First-principles data

When HCHO_ads → CH2_ads + O_ads on silicon-terminated CoSi2(111) is calculated with r2SCAN+rVV10//rev-vdW-DF2 (remark: the same calculation in rev-vdW-DF2 missed its lab check), the activation barrier from the adsorbed reactant is 0.54 eV and the energy of the transition state relative to the gas-phase reactant is -0.95 eV.

When CH3N(C)CH2C* dissociation to CH3N(C)CHC* + H* at the (111) surface of nickel is calculated with rev-vdW-DF2 (remark: this method missed its lab check), the activation barrier from the adsorbed reactant is 0.94 eV.